Ag1 Cr4 Mn1 S8 (space group F4̄3m) was studied in r²SCAN, where its unscreened Drude plasma energy equals 1.54 eV, its lowest plasmon energy ħω_pl equals 20.87 eV, its solar absorptance at zero transmittance equals 71 %, its T_vis of a 10 nm film equals 48 % and its average interband ε₂ between 800 and 2500 nm equals 4.0.